Simulation summary

1. gas-phase reaction AlCl → Al + Cl: a collision-limit estimate on PBE0-D3(BJ) with Lindemann falloff (remark: not checked against measurements) log10 of the upper limit to the rate constant in s⁻¹ at 300 °C in 100 Pa of N2 -38.1
2. gas-phase reaction PhMe → cyclo[CCHCHCHCHCH] + CH3: a collision-limit estimate on CCSD(T)//PBE0-D3(BJ) with Lindemann falloff (remark: not checked against measurements) log10 of the upper limit to the rate constant in s⁻¹ at 300 °C in 100 Pa of N2 -20.7
3. gas-phase reaction cyclo[C(O)CH2CHCHCHCHCHCH] → cyclo[C(O)CH2CHCHCHCHCCH] + H: a collision-limit estimate on ωB97M(2)//PBE0-D3(BJ) with Lindemann falloff (remark: not checked against measurements; a species has a lower, rearranged form) log10 of the upper limit to the rate constant in s⁻¹ at 300 °C in 100 Pa of N2 -20.6
4. gas-phase reaction MoOF4 → MoOF3 + F: a collision-limit estimate on PBE0-D3(BJ) with Lindemann falloff (remark: not checked against measurements) log10 of the upper limit to the rate constant in s⁻¹ at 300 °C in 100 Pa of N2 -19.6